Simulation summary

compound & system & method & remark & result \\
\hline
pristine anatase TiO2(101) & ordered monolayer of the amine C18H39N (R-NH2 → RNH2*, R = octadecyl), 2.58 molecules per nm², 1 per cell & BEEF-vdW on rev-vdW-DF2 geometries & this kind of calculation missed its lab check; such changes were mostly too negative & ΔWF upon coating (vacuum-level offset, band bending not included) -1.80 eV \\
bare Cu(111) surface & ordered monolayer of the thiol C18H38S (R-SH → RS* + ½ H2, R = octadecyl), 4.55 molecules per nm², 1 per cell & rev-vdW-DF2 & this kind of calculation missed its lab check; without the metal adatoms that real thiolates bind; such changes were mostly too negative & work-function modification Δϕ due to the coating -1.09 eV \\
hydroxyl-covered (0001) plane of α-phase Al2O3 with 15.3 × 10¹⁴ bridging OH groups per cm² & ordered monolayer of the silanetriol C6H8O3Si (O-H* + R-Si(OH)3 → O-Si(OH)2R* + H2O, R = phenyl), 5.11 molecules per nm², 2 per cell & r²SCAN+rVV10 on rev-vdW-DF2 geometries & this kind of calculation missed its lab check; such changes were mostly too negative; the silanes aren't cross-linked & ΔWF upon coating (vacuum-level offset, band bending not included) 1.22 eV \\
bare m-HfO2(-111) surface & ordered monolayer of the thiol C6HF5S (R-SH → RS* + H*, R = pentafluorophenyl, H* on a surface anion), 3.44 molecules per nm², 3 per cell & optB88-vdW on rev-vdW-DF2 geometries & this kind of calculation missed its lab check; such changes were mostly too negative & ΔWF upon coating (vacuum-level offset, band bending not included) 0.90 eV \\
bare W(110) surface & ordered monolayer of the alkyne C8H6 (R-C≡CH → RCC* + ½ H2, R = phenyl), 4.04 molecules per nm², 2 per cell & rev-vdW-DF2 & this kind of calculation missed its lab check; such changes were mostly too negative & work-function modification Δϕ due to the coating -1.05 eV \\
bare Mo(110) & ordered monolayer of the alcohol C18H38O (R-OH → RO* + ½ H2, R = octadecyl), 4.09 molecules per nm², 2 per cell & r²SCAN+rVV10 on rev-vdW-DF2 geometries & this kind of calculation missed its lab check; such changes were mostly too negative & work-function modification Δϕ due to the coating -2.06 eV \\